DFT results

With PET-OMat-S (machine-learned potential), we obtain for B2 Ti1 (space group R-3m) a heat of formation of -0.7 eV atom⁻¹. When B2 Ti1 (P6/mmm) is measured, the formation enthalpy is -1.013 eV/atom. With B3PW91, we obtain for corundum-type Ga₂O₃ (+2.4% biaxial strain parallel to (10-10)) a calculated VBM–CBM gap of 4.4 eV. Experiment gives unstrained Ga2O3 (α, corundum, R-3c) a band gap of 5.1 eV. With PBEsol, we obtain for B4 Mn1 (space group Immm) (+1.5% biaxial strain parallel to (001)) a unit cell dimension a of 2.979 angstrom, a unit-cell parameter b of 4.661 angstrom, a c of 5.339 angstrom, a theoretical density of 4.399 g/cm3, a nearest-neighbor distance averaged over all atoms of 1.776 angstrom and a shortest Mn–neighbor distance in the first coordination shell of 2.049 angstrom. In the lab, unstrained B4 Mn1 (monoclinic) shows a density of 4.45 g/cm³ (theoretical density). With HSE06, we obtain for Co6 Fe1 Ga3 (space group P2₁/m) (uniaxial [100] strain of +3%, laterally clamped) a calculated VBM–CBM gap of 0.0 eV. Calculations on Au1 Cs3 Ge4 (space group Pmmn) (uniaxial [010] strain of -0.5%) with LDA yield a conduction-band effective mass of 0.72 m_0. Calculations on Ba2Pt3AgSn4 (space group P-4m2) with PBEsol yield an electronic DOS in a window of about ±0.2 eV centered on the Fermi energy of 0.497 states/eV per atom. With r²SCAN, we obtain for Co1 Cu3 Mn2 Pt2 (space group Amm2) a heat of formation of -0.3 eV atom⁻¹. With PET-OMat-S (machine-learned potential), we obtain for Al1 Mg2 Zn1 (space group Amm2) a heat of formation of 0.0 eV atom⁻¹. With GFN1-xTB (tight binding), we obtain for Al3 As2 B1 P2 (space group Cmm2) a Debye temperature from elastic constants of 430.5 K. With r2SCAN+D3(BJ), we obtain for TiSe3 (space group Cmcm) (+2.4% biaxial strain in the (010) plane) a unit cell dimension a of 5.437 angstrom, a unit-cell parameter b of 18.35 angstrom, a c of 3.634 angstrom, a theoretical density of 5.217 g/cm3, a nearest-neighbor distance averaged over all atoms of 2.459 angstrom and a shortest Se–neighbor distance in the first coordination shell of 2.317 angstrom. Calculations on InGa6P4Sb3 (space group Cm) with r²SCAN yield a calculated minimum direct energy gap of 0.383 eV. Calculations on Ba1 Ga2 In2 O7 (space group R32) with LAK (remark: doubtful) yield a hole conductivity effective mass (directional harmonic mean) of 6.162 m_0. Calculations on Cu3 Hf2 Ni3 (space group R32) with HSE06 yield an electronic DOS in a window of about ±0.2 eV centered on the Fermi energy of 0.296 states/eV per atom. With TPSS, we obtain for CsCl-type CsBr (space group Pm-3m) (-2.4% biaxial strain in the (110) plane, other dimensions held) a conduction-band effective mass of 0.31 m_0. Calculations on Ag1 Cr1 Rh2 (space group P4/mmm) with PBEsol yield a heat of formation of 0.0 eV atom⁻¹. Calculations on Ba3 Sn5 (space group Cmcm) (+1% biaxial strain parallel to (001)) with SG4 yield a strain energy of 1.363 meV atom⁻¹ and an average in-plane stress (tensile positive) of 0.725 GPa.